Computed values

Compound & Symmetry & System & Theory & Remark & Result \\
\hline
cubic diamond (C) & - & Si at a substitutional site adjacent to Be at a substitutional site (Si_C–Be_C), charge 0, atom: Be with 6 C at 1.62 to 1.95 Å and 1 Si at 1.95 Å, part of the defect & PBEsol ΔSCF on r2SCAN geometries & such values missed their lab check, which had only other elements; one k-point can split like atoms by about 0.3 eV & core-level Be 1s binding-energy shift (relative to Be on C's site at charge -2) 6.42 eV \\
a shorted capacitor of polar (Pca21) Hf0.5Zr0.5O2 (001) between N-ended TiN(111) electrodes & - & 8 cation planes thick, ordered alloy, rock-salt TiN strained to fit the film, abrupt single-domain model, polarization counted from cubic fluorite, with 1 O removed for each outermost cation at its top interface, polarized toward the top interface, planes counted from the interface that the polarization points away from & r2SCAN+rVV10 & not checked against measurements; an electrode reconstructed & mean cation Bader charge in cation plane 7 2.66 e; mean cation Bader charge in cation plane 8 2.41 e \\
polar Pca2₁ ZrO2 with cation-site fractions of 6.25% Ba and 12.5% Nb & - & no applied stress, one SQS realization with cell contents Zr26Nb4Ba2O64 & r2SCAN+rVV10 & - & mean Bader charge of Nb 2.87 e; mean Bader charge of Zr 2.68 e; mean Bader charge of Ba 1.53 e; mean Bader charge of O -1.32 e \\
O-vacancy defect near the interface of an amorphous HfO2 film on amorphous Al2O3 & - & 3-coordinated site (all Al) in amorphous Al2O3, 1.9 Å away from interface 1 & HISS & one site in one model; a metastable level in HSE06; not converged with the cell's size; a lower structure may be missing; the same calculation in HSE06 missed its lab check & transition level above valence band of amorphous HfO2 (+2/+1) 4.95 eV \\
amorphous In-Ga-Zn oxide (In:Ga:Zn = 2:1:3) & - & Zn atom (bonded to 5 O; 3.70 Å from the defect) at interstitial H (charge +1; as a hydroxyl; nearest metals Ga at 2.4 Å, In at 2.5 Å, Zn at 2.6 Å, Zn at 2.7 Å and In at 3.2 Å) & HSE06 on r2SCAN geometries & such values missed their lab check; a learned potential made the glass; includes a lasting rearrangement of the glass & quadrupole coupling C_Q of ⁶⁷Zn 17.1 MHz \\
CCCHC(C)O on η2-CuAl(001), Al/Cu termination, axes chosen so that b < c < a & - & - & r2SCAN+rVV10//rev-vdW-DF2 & the same calculation in rev-vdW-DF2 missed its lab check; the surface itself rearranges & formation energy (against CH4(g), H2O(g) and H2(g)) 8.25 eV \\
β-Ga2O3 & C2/m & Fe on Ga's site next to Ge on Ga's site, charge 0, spin 2, on the Ga site with 4 O at a mean 1.84 Å and the Ga site with 6 O at a mean 2.00 Å, about C1 symmetry, nucleus: Fe with 6 O at 2.00 to 2.20 Å, part of the defect and with the most spin & DD-PBE0 on HSE06 geometries & transition-metal guests' couplings missed their lab check; the orbital term is left out, and may be large & isotropic ⁵⁷Fe hyperfine coupling a -21.5 MHz; axial ⁵⁷Fe hyperfine coupling b (A∥ = a + 2b) 5.82 MHz \\
cubic Rh & Fm-3m & (111) cleavage through a layer of interstitial H, H areal density 8.0 nm⁻², i.e. 1 per 2 in-plane primitive cells, uncharged cell, interlayer spacing 2.19 Å at the cut & r2SCAN+rVV10 on r2SCAN geometries & not checked against measurements & relaxed work of separation (both faces together) 4.27 J/m² \\